Simulation summary

LDA predicts that WRu$_2$Ni [I4/mmm] (remark: doubtful: it includes the strain energy of another functional's geometry) has a formation energy of 0.0 eV/atom. r²SCAN+rVV10 gives Ta$_3$W$_4$Mo [Pmm2] (remark: doubtful: it includes the strain energy of another functional's geometry) a formation energy of 0.1 eV/atom.